When N on C's site with added H near the interface of nitrided SiO2 on the polar faces of 4H-SiC (interface 1 of nitrided SiO₂ on Si-face 4H-SiC (0001), 6.4 Å into the 4H-SiC) is calculated with r²SCAN (remark: one site in one model; the passivant doesn't stay bonded at the defect; not checked against measurements), the energy released on binding a free H atom, with the defect in charge state +1 both before and after is -0.52 eV.
We ran r²SCAN on S replacing one Si atom near the interface of the Si₃N₄/Si(001) stack after H addition (located in Si, interface 1 at a distance of 3.3 Å) (remark: one site in one model; not checked against measurements) and found that its energy released on binding a free H atom, with the defect in charge state +2 both before and after is 1.21 eV, its energy released on binding a free H atom, with the defect in charge state +1 both before and after is 2.70 eV, its binding energy relative to an isolated H atom with the Fermi level at the Si valence band maximum (positive = bound) is 2.07 eV and its Eb vs. free H atom (EF at Si midgap, positive if bound) is 2.45 eV.
We ran HISS on an N vacancy with added H near the interface of Si₃N₄ on the polar faces of GaN (1.4 Å from the Si₃N₄/Ga-face GaN(0001) interface (interface 1), on the GaN side) (remark: one site in one model; the passivant doesn't stay bonded at the defect; the defect moves or rebonds away from this site; its depth differs with its charge; not checked against measurements) and found that its energy released on binding a free H atom, with the defect in charge state +1 both before and after is 2.54 eV and its energy released on binding a free H atom, with the defect in charge state 0 both before and after is 3.38 eV.
When Cu on In's site with added H near the interface of amorphous HfO2 on amorphous In2O3 (3.2 Å into the amorphous In2O3 from interface 1) is calculated with HSE (remark: one site in one model; includes a wider rearrangement of the stack; its depth differs with its charge; not checked against measurements), the energy released on binding a free H atom, with the defect in charge state +3 both before and after is 4.92 eV, the energy released on binding a free H atom, with the defect in charge state +2 both before and after is 4.28 eV, the energy released on binding a free H atom, with the defect in charge state +1 both before and after is 4.55 eV, the energy released on binding a free H atom, with the defect in charge state 0 both before and after is 4.83 eV, the dissociation energy for release of a free H atom, EF at midgap of a-In₂O₃ is 4.80 eV and the Eb(H) at EF = EC of a-In₂O₃ (vs. free H atom, Eb > 0 means bound) is 4.21 eV.